ordered YOI0.5Br0.5 (space group P4mm) / r2SCAN+rVV10 / formation energy: -3.15 eV/atom
Au3In4La (space group R-3m) / r²SCAN / formation energy: -0.50 eV/atom
Pt3Tl2Pb (space group P6/mmm) / r2SCAN+rVV10 / formation energy: -0.09 eV/atom
RhTh2 (space group I4/mcm) / r²SCAN / formation energy: -0.59 eV/atom
BiO6Sr2Ta (space group P21) / r²SCAN / formation energy: -2.75 eV/atom
hafnium germanate (space group I41/a) / r²SCAN / formation energy: -2.84 eV/atom
GaLiMg (space group Cmcm) / r²SCAN / formation energy: -0.21 eV/atom
NRh3Zr5 (space group P63/mcm) / r²SCAN / formation energy: -0.99 eV/atom
Be4Li (space group P-3m1) / r²SCAN / formation energy: 0.12 eV/atom
cubic perovskite rubidium tantalate / r²SCAN / formation energy: -2.82 eV/atom
AcLiSb2Se (space group Cm) / r2SCAN+rVV10 / formation energy: -1.24 eV/atom
Ca4Au5Ge3 (space group Cm) / r²SCAN / formation energy: -0.78 eV/atom
zirconium chloride (space group Imma) / r2SCAN+D4 / formation energy: -2.09 eV/atom [measured: ZrCl4 (P2/c): formation enthalpy -980.52 kJ/mol (polycrystal, 298.15 K, chlorination calorimetry)]
As4Ca3In2 (space group Pnnm) / r2SCAN+rVV10 / formation energy: -1.04 eV/atom
SrYAgS3 (space group C2/m) / r²SCAN / formation energy: -1.88 eV/atom
H4Li4Rh (space group I4/m) / r2SCAN+rVV10 / formation energy: -0.45 eV/atom
thallium monochloride (space group Cmcm) / r2SCAN+rVV10 / formation energy: -1.19 eV/atom [measured: TlCl (Pm-3m): formation enthalpy -204.1 kJ/mol (298 K)]
SrCu2GeSe4 (space group Ama2) / r2SCAN+rVV10 / formation energy: -0.81 eV/atom
Cl2F4O (space group C2) / vdW-DF3-opt2 / formation energy: -0.54 eV/atom
RuBe2Ga (space group Fm-3m) / r²SCAN / formation energy: -0.10 eV/atom
CaCl6Sr2 (space group P-62m) / r²SCAN / formation energy: -2.79 eV/atom
AuCl (space group Cmme) / r2SCAN+rVV10 / formation energy: -0.29 eV/atom [measured: AuCl (orthorhombic): formation enthalpy -35 kJ/mol (298.15 K)]
As2BaCs4 (space group P42/mcm) / r2SCAN+rVV10 / formation energy: -0.70 eV/atom
InS2Ti (space group R-3m) / r²SCAN / formation energy: -1.19 eV/atom
NbBeSi (space group P63/mmc) / r²SCAN / formation energy: -0.44 eV/atom
rocksalt zinc monoxide (space group Fm-3m) / r2SCAN+U / formation energy: -1.61 eV/atom [measured: ZnO (P63mc): formation enthalpy -85 kcal/mol (298 K)]
CuLaTe2 (space group P3m1) / r2SCAN+rVV10 / formation energy: -1.11 eV/atom
Li6PdSi2 (space group P3m1) / r²SCAN / formation energy: -0.32 eV/atom
CrCu2InSe4 (space group Pm) / r²SCAN / formation energy: -0.49 eV/atom
Na4H(OH)3 (space group P1) / r2SCAN+rVV10 / formation energy: -1.25 eV/atom
lithium triniobate (space group P31m) / HSE06 / formation energy: -2.65 eV/atom
AsCsMoO6 (space group P43) / r²SCAN / formation energy: -1.85 eV/atom